First-principles data

Task: estimate the r2SCAN meta-GGA result for LaFe5P3 in Cmcm.
Answer: average QTAIM atomic volume of La 20.5 Å3, average QTAIM atomic volume of Fe 11.3 Å3 and average QTAIM atomic volume of P 17.5 Å3

Q: What does r2SCAN meta-GGA give for Sc₂O₃ in #148?
A: The formation energy relative to the convex hull is 97 meV/atom, the cohesive energy is 7.08 eV per atom and the mass density is 3.72 g/cm3.
Experimentally, Sc2O3 (Ia-3) has a cohesive energy of 7.07 eV per atom (heats of formation). Experimentally, Sc2O3 (cubic, Ia-3) has a density of 3.86 g/cm³ (293 K).

Task: estimate the HSE06 hybrid DFT result for Ba2La2Se5 in Cmce.
Answer: calculated direct band gap 2.15 eV, calculated energy gap including spin-orbit interaction 1.99 eV and calculated SOC-corrected minimum direct gap 2.02 eV

Task: estimate the r2SCAN meta-GGA result for SmLi₃As₂ in #164.
Answer: effective hole mass parallel to the ab plane 1.1 mₑ and hole mass parallel to the c-axis 0.13 mₑ

Task: estimate the r2SCAN meta-GGA result for AuPtCa in #74.
Answer: mean Bader charge on calcium atoms 1.42 e, mean Bader charge on platinum atoms -0.82 e and mean Bader charge on gold atoms -0.60 e

Task: estimate the r2SCAN meta-GGA result for Zn₂AuIr in #139.
Answer: mean Bader charge on iridium atoms -0.72 e, mean Bader charge on gold atoms -0.52 e and mean Bader charge on zinc atoms 0.62 e

Q: What does r2SCAN meta-GGA give for NiZr₆P₂ in #189?
A: The C11 is 231 GPa, the C12 is 93.0 GPa, the C13 is 87.1 GPa, the C33 is 217 GPa and the C44 is 84.5 GPa.

Task: estimate the r2SCAN meta-GGA result for Gd3ZnAlS7 in P63.
Answer: C11 107 GPa, C12 27.2 GPa, C13 41.9 GPa, C33 80.7 GPa and C44 33.1 GPa

Q: What does r2SCAN meta-GGA give for TaZr₃Y₃N₈ in #166?
A: The imaginary dielectric function ε_2 (interband only) at 3 eV is 4.4 and the imaginary dielectric function ε_2 (interband only) at 5 eV is 3.7.

Task: estimate the r2SCAN meta-GGA result for NbAlSr₄O₈ in #14.
Answer: formation energy relative to the convex hull 5 meV/atom, cohesive energy 6.05 eV per atom and mass density 4.87 g/cm3

Task: estimate the r2SCAN meta-GGA result for TiCr₂K₂S₆ in #12.
Answer: mean atomic volume 21.8 A^3/atom

Q: What does r2SCAN+rVV10 give for PbRbPS₄ in #19?
A: The rubidium 4p occupation number per atom is 6.0, the VBM-referenced center of mass of the occupied Rb 4p partial DOS is -10.10 eV, the lead 6s occupation number per atom is 2.0, the VBM-referenced center of mass of the occupied Pb 6s partial DOS is -6.43 eV, the lead 6p occupation number per atom is 1.4 and the phosphorus 3p occupation number per atom is 2.8.